Calculations on a Pd dopant on a Pt site (Pd_Pt) in trigonal Ba6NiPt (#163) (substitution level 1/4) with LDA yield an average DOS within approximately ±0.4 eV of the Fermi level of 0.865 states/eV per atom. With HSE06, we obtain for ReWCr10 (P-1) a mean atomic volume of 11.9 A^3/atom.